Calculated properties

[PET-OMat-S (machine-learned potential)] rhombohedral InBi2FeO6 in R3, No. 146: volume = 13.9 Å³/atom
[DFT (PBEsol)] ZnNi2O4 in Fd-3m, +2% biaxial strain in the (111) plane: volume = 9.9 Å³/atom